Task: estimate the r2SCAN meta-GGA result for orthorhombic RhSbS [Pbca, orthorhombic].
Answer: volume 18.9 Å³ per atom

Q: What does r2SCAN meta-GGA give for tetragonal Ni2AuZn3 [P4/mmm, tetragonal]?
A: The electric field gradient Vzz at Ni is 0.38 ×10²¹ V/m², the asymmetry parameter of the electric field gradient at Ni is 0.00, the magnitude of CQ(Ni) is 1.47 MHz and the highest nuclear quadrupole resonance frequency of nickel is 0.735 MHz.

Q: What does r²SCAN+rVV10 give for orthorhombic SrSnSb [Cmcm, orthorhombic]?
A: The calculated E_gap is 0.00 eV.

Q: What does r2SCAN meta-GGA give for trigonal TaNb3C2As2 [P3m1, trigonal]?
A: The electric field gradient Vzz at Ta is 1.92 ×10²¹ V/m², the asymmetry parameter of the electric field gradient at Ta is 0.00, the magnitude of CQ(Ta) is 147 MHz and the highest nuclear quadrupole resonance frequency of tantalum is 31.6 MHz.

Q: What does r²SCAN+U give for rhombohedral NpAm6O12 [R-3, rhombohedral]?
A: The calculated E_gap is 0.00 eV.

Q: What does r2SCAN meta-GGA give for tetragonal LaY3Ag4 [P4/mmm, tetragonal]?
A: The silver 4d occupation number per atom is 9.7 and the barycentre of the filled part of the Ag 4d band referenced to the Fermi energy is -5.17 eV.

Task: estimate the r2SCAN meta-GGA result for tetragonal NbPd6Au [P4/mmm, tetragonal].
Answer: ρλ product along the least favorable axis 22.9 ×10⁻¹⁶ Ω m²

Task: estimate the r2SCAN meta-GGA result for tetragonal Pd5AuP [P4/mmm, tetragonal].
Answer: bulk modulus K 176 GPa